Calculated properties

compound; space group; method; elastic constant C33 [GPa]; elastic constant C44 [GPa]; Poisson's ratio (Hill average); longitudinal speed of sound in a polycrystal [km/s]; transverse speed of sound in a polycrystal [km/s]; elastic Debye temperature [K]
LaBiO2Cl2; P4mm; PBEsol; 88.76; 25.89; 0.305; 4.211; 2.232; 280.3